With r2SCAN+SOC, we obtain for BaPdCdGa (space group R3m) (-1% uniaxial strain along [0001]) a density of states within about 0.2 eV of the Fermi level of 0.576 states/eV per atom, a mean Fermi velocity of 5.018 10⁵ m/s, an energy relative to the unstrained cell of 0.380 meV/atom and a uniaxial stress, positive in tension of -0.417 GPa. With WC+SOC, we obtain for O₂PdRh delafossite a density of states within about 0.2 eV of the Fermi level of 0.172 states/eV per atom and a mean Fermi velocity of 5.123 10⁵ m/s. Calculations on AlLaNi (space group No. 189) with r²SCAN yield a density of states within about 0.2 eV of the Fermi level of 0.723 states/eV per atom. Calculations on Ba₂GeSn (space group No. 38) (biaxially strained by +2.25% in the (001) plane) with optB88-vdW yield a density of states within about 0.2 eV of the Fermi level of 0.392 states/eV per atom, a mean Fermi velocity of 3.388 10⁵ m/s, an energy relative to the unstrained cell of 6.425 meV/atom and a mean in-plane stress, positive in tension of 1.254 GPa. Calculations on Ga₄PSb₃ (space group No. 160) with HSE yield a density of states within about 0.2 eV of the Fermi level of 0.019 states/eV per atom. With optB88-vdW, we obtain for Cu4Sn (space group I4/m) (+0.8% biaxial strain in the (001) plane) a density of states within about 0.2 eV of the Fermi level of 0.268 states/eV per atom, an energy relative to the unstrained cell of 0.204 meV/atom and a mean in-plane stress, positive in tension of 0.677 GPa. With GGA-PBEsol, we obtain for STe₂Zn₃ (space group No. 164) a density of states within about 0.2 eV of the Fermi level of 0.345 states/eV per atom. With BLYP, we obtain for Pt₅Y (space group No. 216) a density of states within about 0.2 eV of the Fermi level of 0.978 states/eV per atom. Calculations on Ba2ZnCd (space group P4/mmm) (on the lattice of Ba2ZnIn) with GGA-PBEsol yield a density of states within about 0.2 eV of the Fermi level of 0.735 states/eV per atom, a mean Fermi velocity of 5.559 10⁵ m/s, a Drude plasma energy (mean over directions) of 4.672 eV, a Drude plasma energy (in the basal plane) of 4.652 eV, a Drude plasma energy (along c) of 4.711 eV and a resistivity times mean free path, ρλ (mean over directions) of 14.86 10⁻¹⁶ Ω m². Calculations on Ti2Mo3WC3 (space group P3m1) with SOGGA yield a density of states within about 0.2 eV of the Fermi level of 0.501 states/eV per atom. Calculations on AsBaPt₂ (space group No. 122) with HISS (remark: doubtful) yield a density of states within about 0.2 eV of the Fermi level of 0.189 states/eV per atom. With HSE, we obtain for GeSc₂Zn₃ (space group No. 166) a density of states within about 0.2 eV of the Fermi level of 0.441 states/eV per atom, a shear modulus (Hill average) of 46.79 GPa, a Young's modulus (Hill average) of 117.9 GPa, an elastic constant C11 of 163.8 GPa, an elastic constant C12 of 53.79 GPa and an elastic constant C13 of 63.93 GPa. Calculations on CoScZnZr (space group No. 99) (strained +1.5% in shear between [001] and [100]) with mBEEF yield a density of states within about 0.2 eV of the Fermi level of 0.699 states/eV per atom, a mean Fermi velocity of 2.909 10⁵ m/s, a spin polarisation near the Fermi level of -0.67 % and a largest spin moment on one atom of 1.511 μB. With HSE, we obtain for CaIr₂Zr (space group No. 123) (biaxially strained by -4.5% in the (001) plane) (remark: doubtful) a density of states within about 0.2 eV of the Fermi level of 0.285 states/eV per atom and a mean Fermi velocity of 8.521 10⁵ m/s. Calculations on AlGeV (space group No. 129) with r²SCAN yield a density of states within about 0.2 eV of the Fermi level of 0.566 states/eV per atom, a Drude plasma energy (mean over directions) of 2.743 eV, a Drude plasma energy (in the basal plane) of 3.106 eV, a Drude plasma energy (along c) of 1.808 eV, a resistivity times mean free path, ρλ (mean over directions) of 19.62 10⁻¹⁶ Ω m² and a resistivity times mean free path, ρλ (in the basal plane) of 15.48 10⁻¹⁶ Ω m². Calculations on NbW₃ (space group No. 71) (pressure: 4 GPa) with LDA yield a density of states within about 0.2 eV of the Fermi level of 0.398 states/eV per atom and a mean Fermi velocity of 7.836 10⁵ m/s. With HISS, we obtain for TiZr₅ (space group No. 12) (remark: doubtful: it relaxed to a cell whose proportions differ from the given one's by over 8%) a density of states within about 0.2 eV of the Fermi level of 1.024 states/eV per atom. Calculations on MgMo₂Rh₃ (space group No. 123) with MS-B86bl yield a density of states within about 0.2 eV of the Fermi level of 0.629 states/eV per atom. With BEEF-vdW, we obtain for HgTi₄Zn₃ (space group No. 139) a density of states within about 0.2 eV of the Fermi level of 0.872 states/eV per atom, a spin polarisation near the Fermi level of -18.97 % and a largest spin moment on one atom of 0.572 μB. With r2SCAN+D3(BJ), we obtain for CdPtV₆ (space group No. 200) (remark: doubtful: the average over energy may be far from the value at the Fermi level itself, and can even change the other way) a density of states within about 0.2 eV of the Fermi level of 1.240 states/eV per atom. Calculations on 3R-niobium disulfide (strained +1.5% in shear between [112̄0] and [0001]) with HSE12s yield a density of states within about 0.2 eV of the Fermi level of 0.791 states/eV per atom and a mean Fermi velocity of 2.563 10⁵ m/s. Calculations on AlHg₂ (space group No. 11) (lattice fixed to that of Ag₂Al) with GGA-PBEsol yield a density of states within about 0.2 eV of the Fermi level of 0.334 states/eV per atom. Calculations on GaIrLaN (space group No. 129) with LDA yield a density of states within about 0.2 eV of the Fermi level of 0.368 states/eV per atom. With BLYP, we obtain for BaSr (space group No. 221) a density of states within about 0.2 eV of the Fermi level of 0.990 states/eV per atom, a mean Fermi velocity of 3.516 10⁵ m/s, a Drude plasma energy (mean over directions) of 2.578 eV and a resistivity times mean free path, ρλ (mean over directions) of 33.84 10⁻¹⁶ Ω m².